Simulation summary

DD-RSH-CAM predicts that Ga on Ge's site in Ru2Ge3 in Pbcn (site 8d at 0.17 0.07 0.59) has an acceptor ionization energy (-/0) of 0.00 eV and a (-/0) charge transition level below the CBM of 0.64 eV.
DD-RSH-CAM gives a native Ta interstitial (Taᵢ) in LuTaO₄ (lutetium orthotantalate) in I4₁/a (remark: further charges may be stable; From another starting structure this defect rearranged the whole cell, so a lower form exists, its energies are upper limits, and its levels may be wrong) a (3+/5+) charge transition level above the VBM of 4.25 eV, a (3+/5+) charge transition level below the CBM of 2.99 eV, a (+/3+) charge transition level above the VBM of 4.73 eV, a (+/3+) charge transition level below the CBM of 2.50 eV, a (0/+) charge transition level above the VBM of 5.67 eV and a donor ionization energy (0/+) of 1.56 eV.
r2SCAN with HSE06 band edges gives As-site C (C_{As}) in loellingite iron diarsenide (remark: further charges may be stable) a (+/2+) charge transition level above the VBM of 0.48 eV, a (+/2+) charge transition level below the CBM of 0.82 eV, a (0/+) charge transition level above the VBM of 0.62 eV, a donor ionization energy (0/+) of 0.69 eV, an acceptor ionization energy (-/0) of 1.27 eV and a (-/0) charge transition level below the CBM of 0.04 eV.
DD-RSH-CAM predicts that an O vacancy (V_{O}) in LaY₇O₁₂ in C2/c (8f (0.13, 0.36, 0.03)) has a (+/2+) charge transition level above the VBM of 4.03 eV, a (+/2+) charge transition level below the CBM of 2.89 eV, a (0/+) charge transition level above the VBM of 5.12 eV, a donor ionization energy (0/+) of 1.80 eV, an acceptor ionization energy (-/0) of 6.14 eV and a (-/0) charge transition level below the CBM of 0.79 eV.
r2SCAN+rVV10 with HSE06 band edges gives Sb on Te's site in Nb2SiTe4 in P21/c (site 4e at 0.44 0.02 0.62) an acceptor ionization energy (-/0) of 0.06 eV and a (-/0) charge transition level below the CBM of 0.32 eV.
DFT-r2SCAN predicts that a B-vacancy complex (B_{Si}–V_{Si}) in diamond cubic elemental silicon has a (0/+) charge transition level above the VBM of 0.09 eV and an acceptor ionization energy (-/0) of 0.51 eV.
DFT-HSE06 gives Ga-site Li complexed with the Li interstitial (Li_{Ga}–Liᵢ) in wurtzite gallium mononitride in P6₃mc a (0/+) charge transition level above the VBM of 0.22 eV, a donor ionization energy (0/+) of 2.97 eV, an acceptor ionization energy (-/0) of 0.58 eV and a (-/0) charge transition level below the CBM of 2.61 eV.
r2SCAN with HSE06 band edges predicts that N vacancy in ScWN3 in P21/m (site 2e at 0.78 0.25 0.76) (remark: further charges may be stable) has a (2+/3+) charge transition level above the VBM of 1.61 eV, a (2+/3+) charge transition level below the CBM of 0.98 eV, a (+/2+) charge transition level above the VBM of 1.91 eV and a (+/2+) charge transition level below the CBM of 0.68 eV.
DFT-HSE06 predicts that O-site Cl (Cl_{O}) in trigonal diyttrium dioxide sulfide has a (0/+) charge transition level above the VBM of 3.70 eV, a donor ionization energy (0/+) of 0.44 eV, an acceptor ionization energy (-/0) of 4.00 eV and a (-/0) charge transition level below the CBM of 0.15 eV.
DFT-HSE06 gives S-site C complexed with S-site C (C_{S}–C_{S}) in 2H-tungsten(IV) sulfide an acceptor ionization energy (-/0) of 0.36 eV, a (-/0) charge transition level below the CBM of 1.15 eV, a (2-/-) charge transition level above the VBM of 0.91 eV and a (2-/-) charge transition level below the CBM of 0.60 eV.
r2SCAN+rVV10 with HSE06 band edges gives Zr on La's site in LaYTe3 in Cmcm a (0/+) charge transition level above the VBM of 0.55 eV and a donor ionization energy (0/+) of 0.02 eV.
DFT-HSE06 predicts that substitutional Ga (Ga_{C}) in cubic diamond (carbon) has a (0/+) charge transition level above the VBM of 0.14 eV, a donor ionization energy (0/+) of 5.16 eV, an acceptor ionization energy (-/0) of 1.06 eV and a (-/0) charge transition level below the CBM of 4.24 eV.
DFT-HSE06 predicts that O-site Cl (Cl_{O}) in KS₂O₃ (dipotassium tetrathionate) in Cc (Wyck. 4a, frac. coords. 0.12 0.06 0.44) has a (0/+) charge transition level above the VBM of 2.22 eV, a donor ionization energy (0/+) of 2.90 eV, an acceptor ionization energy (-/0) of 2.29 eV and a (-/0) charge transition level below the CBM of 2.82 eV.
DFT-HSE06 predicts that F on Te's site in HgCd3Te4 in I-42m has a (-/+) charge transition level above the VBM of 1.04 eV and a (-/+) charge transition level below the CBM of 0.11 eV.
DFT-r2SCAN predicts that S on O's site next to a vacancy of Si in α-quartz SiO2 in P3221 has a (0/2+) charge transition level above the VBM of 2.93 eV and a (2-/0) charge transition level above the VBM of 4.50 eV.
DFT-HSE06 gives Si on B's site in K3B6O10Br in R3m (site 9b at 0.25 0.75 0.34) a (-/+) charge transition level above the VBM of 5.06 eV and a (-/+) charge transition level below the CBM of 1.59 eV.
r2SCAN+rVV10 with HSE06 band edges predicts that interstitial H in W3Se4S2 in P-6m2 (remark: further charges may be stable; The perfect crystal gains by a distortion that a defect or a carrier set off in another calculation, so it is probably unstable at 0 K, and these numbers are for the undistorted form) has a (-/+) charge transition level above the VBM of 0.97 eV and a (-/+) charge transition level below the CBM of 0.10 eV.
r2SCAN with HSE06 band edges gives a native Mg interstitial (Mgᵢ) in Mg₃WO₆ in R3̄ (remark: further charges may be stable) a (+/2+) charge transition level above the VBM of 3.28 eV and a (+/2+) charge transition level below the CBM of 1.52 eV.
DFT-HSE06 gives interstitial O in Sr2Zr7O16 in R-3 a (0/2+) charge transition level above the VBM of 0.93 eV, a (0/2+) charge transition level below the CBM of 4.74 eV, a (2-/0) charge transition level above the VBM of 2.08 eV and a (2-/0) charge transition level below the CBM of 3.59 eV.
r2SCAN+rVV10 with HSE06 band edges predicts that a K vacancy (V_{K}) in C₂H₄K₂N₂O₅ in P2₁/c (crystallographic site 4e, x/a = 0.19, y/b = 0.74, z/c = 0.22) (remark: further charges may be stable) has an acceptor ionization energy (-/0) of 1.76 eV and a (-/0) charge transition level below the CBM of 2.75 eV.
DFT-HSE06 gives Hf-site Mn (Mn_{Hf}) in Hf₃O₃N₂ in Cm (Wyck. 2a, frac. coords. 0.73 0 0.88) a (2-/-) charge transition level above the VBM of 2.33 eV and a (2-/-) charge transition level below the CBM of 2.22 eV.
r2SCAN with HSE06 band edges gives a Si-on-Ga antisite defect (Si_{Ga}) in LiGaSi₂O₆ clinopyroxene in C2/c (remark: further charges may be stable; The perfect crystal gains by a distortion that a defect or a carrier set off in another calculation, so it is probably unstable at 0 K, and these numbers are for the undistorted form) a (0/+) charge transition level above the VBM of 5.38 eV and a donor ionization energy (0/+) of 1.14 eV.
r2SCAN+rVV10 with HSE06 band edges predicts that a native Al interstitial (Alᵢ) in cubic aluminium antimonide has a (0/+) charge transition level above the VBM of 1.60 eV and a donor ionization energy (0/+) of 0.17 eV.
DFT-HSE06 gives W-site Nb (Nb_{W}) in Tb₃WO₆(BO₃) in P6₃ (remark: further charges may be stable; 4f levels left out) a (-/+) charge transition level above the VBM of 1.36 eV and a (-/+) charge transition level below the CBM of 3.50 eV.
DFT-HSE06 predicts that O-site F (F_{O}) in scheelite-type barium tungsten oxide has a (0/+) charge transition level above the VBM of 4.23 eV, a donor ionization energy (0/+) of 2.09 eV, an acceptor ionization energy (-/0) of 5.11 eV and a (-/0) charge transition level below the CBM of 1.21 eV.
r2SCAN with HSE06 band edges predicts that O-site F (F_{O}) in YMo₂SbO₉ in C2/c (8f (0.08, 0.01, 0.9)) has a (0/+) charge transition level above the VBM of 2.67 eV, a donor ionization energy (0/+) of 1.56 eV, an acceptor ionization energy (-/0) of 3.72 eV and a (-/0) charge transition level below the CBM of 0.51 eV.
DFT-HSE06 predicts that O vacancy in Ba2HfTiO6 in P4mm (site 1b at 0.5 0.5 0.96) (remark: further charges may be stable) has a (+/2+) charge transition level above the VBM of 3.40 eV and a (+/2+) charge transition level below the CBM of 0.65 eV.
DFT-HSE06 predicts that In on Cd's site in stannite Cu2CdGeSe4 in I-42m has a (0/+) charge transition level above the VBM of 0.85 eV and a donor ionization energy (0/+) of 0.00 eV.
r2SCAN with HSE06 band edges predicts that a Sb vacancy (V_{Sb}) in Hf₂Pd₂AlSb in I4̄2d has a (0/+) charge transition level above the VBM of 0.42 eV and a donor ionization energy (0/+) of 0.27 eV.
r2SCAN with HSE06 band edges predicts that Zr-site C (C_{Zr}) in polar orthorhombic zirconium(IV) oxide (remark: further charges may be stable) has a (3+/4+) charge transition level above the VBM of 0.64 eV, a (3+/4+) charge transition level below the CBM of 4.85 eV, a (+/3+) charge transition level above the VBM of 0.75 eV, a (+/3+) charge transition level below the CBM of 4.75 eV, a (0/+) charge transition level above the VBM of 0.94 eV and a donor ionization energy (0/+) of 4.56 eV.
DD-RSH-CAM predicts that interstitial O in H-LaBO3 in P21/m has a (0/+) charge transition level above the VBM of 1.51 eV, a donor ionization energy (0/+) of 6.60 eV, a (2-/0) charge transition level above the VBM of 3.24 eV and a (2-/0) charge transition level below the CBM of 4.88 eV.
r2SCAN with HSE06 band edges gives Mo-site Nb (Nb_{Mo}) in ordered K₁.₂₅Na₀.₇₅MoO₄ in P1 (Wyck. 1a, frac. coords. 0.01 1.01 0.72) (remark: further charges may be stable) a (-/+) charge transition level above the VBM of 2.09 eV and a (-/+) charge transition level below the CBM of 3.79 eV.